Calculated properties

| formula | space group | system | theory | Sommerfeld coefficient γ (r2SCAN, SOC-corrected where applicable) [mJ/(mol K²)] |
|---|---|---|---|---|
| tetragonal Ga4 Ti2 Zr1 | I4/mmm | - | r2SCAN with the coupling to phonons | 14.30 |
| rhombohedral Ni1 S3 Y4 | R3̄m | spin-orbit: if heavy | r2SCAN with the coupling to phonons | 21.94 |